Calculated properties

r2SCAN+SOC gives hexagonal Y3RuSn3Ge2 (P-62m) a near-Fermi-level density of states (DOS, window half-width ≈ 0.2 eV) of 0.510 states/eV per atom. WC gives monoclinic RuPd3Ge4 (Pm) (+1% equibiaxial strain in (001)) a near-Fermi-level density of states (DOS, window half-width ≈ 0.2 eV) of 0.384 states/eV per atom. HSE06 hybrid DFT gives cubic Ni3AuS (Pm-3m) (remark: doubtful) a near-Fermi-level density of states (DOS, window half-width ≈ 0.2 eV) of 0.276 states/eV per atom. AM05 predicts that trigonal Sc2C (P-3m1) (under 16 GPa) has a near-Fermi-level density of states (DOS, window half-width ≈ 0.2 eV) of 0.823 states/eV per atom and an avg. Fermi velocity vF of 2.029 10⁵ m/s. r2SCAN meta-GGA gives Ta6FeP2 (P-62m) (+3.38% shear strain between [1-100] and [11-20]) a near-Fermi-level density of states (DOS, window half-width ≈ 0.2 eV) of 0.646 states/eV per atom, a strain-induced change in total energy of 5.747 meV per atom and a shear stress of 3.510 GPa. mBEEF predicts that cubic UPdPt4 (F-43m) has a near-Fermi-level density of states (DOS, window half-width ≈ 0.2 eV) of 0.900 states/eV per atom. r2SCAN meta-GGA predicts that Ti4MoGeSi2 (Imm2) (+2.4% biaxial strain in the (001) plane) has a near-Fermi-level density of states (DOS, window half-width ≈ 0.2 eV) of 0.579 states/eV per atom, a strain-induced change in total energy of 9.069 meV per atom and an average of the two in-plane principal stresses (tension taken as positive) of 3.859 GPa. DFT-LDA predicts that FeV2TeSe5 (Cm) has a near-Fermi-level density of states (DOS, window half-width ≈ 0.2 eV) of 0.677 states/eV per atom, a DOS spin polarization near EF of -47.07 % and a largest single-site spin moment (m_max) of 2.149 μ_B. HSE06 hybrid DFT gives ZrV2C2 (Immm) a near-Fermi-level density of states (DOS, window half-width ≈ 0.2 eV) of 0.276 states/eV per atom. BEEF-vdW predicts that monoclinic ZnV2Se4 (C2/m) (+1.5% biaxial strain in (001), no Poisson relaxation) has a near-Fermi-level density of states (DOS, window half-width ≈ 0.2 eV) of 0.517 states/eV per atom. LDA (VWN) predicts that rhombohedral WCo3Si4 (R3) has a near-Fermi-level density of states (DOS, window half-width ≈ 0.2 eV) of 0.731 states/eV per atom. DFT (PBEsol) predicts that monoclinic CoCuInSb (P2/m) has a near-Fermi-level density of states (DOS, window half-width ≈ 0.2 eV) of 0.521 states/eV per atom. MS-B86bl gives V2CO (P63/mmc) (+2.4% shear strain between [0001] and [1-100]) a near-Fermi-level density of states (DOS, window half-width ≈ 0.2 eV) of 0.544 states/eV per atom. DFT (PBEsol) predicts that A15 Zr3Au (-3% biaxial strain in (110), no Poisson relaxation) has a near-Fermi-level density of states (DOS, window half-width ≈ 0.2 eV) of 1.030 states/eV per atom, a strain-induced change in total energy of 36.19 meV per atom and an average of the two in-plane principal stresses (tension taken as positive) of -10.30 GPa. DFT-LDA gives hexagonal Hf4CdGaN2 (P-6m2) a near-Fermi-level density of states (DOS, window half-width ≈ 0.2 eV) of 0.327 states/eV per atom. TASK gives monoclinic Mo2HfSe6 (C2/m) a near-Fermi-level density of states (DOS, window half-width ≈ 0.2 eV) of 0.238 states/eV per atom.